DFT results

Formula, System, Method, Remark, "Infrared band strength per cell, summed over the two in-plane axes [km/mol]"
α-cristobalite SiO2(101) with 4.9 single silanols per nm², "band of the rock of CH3 bonded to C (mixed with the rock of CH2 bonded to C and O; the 3rd highest in wavenumber of 3 such; one mode per cell) at the reacting site after the step O-H* + SiMe3(OEt) → O-SiMe2(OEt)* + CH4, 1.6 nm² cell", GGA-PBEsol, "not checked against measurements; the product may have lower forms; rough, from few k-points", 13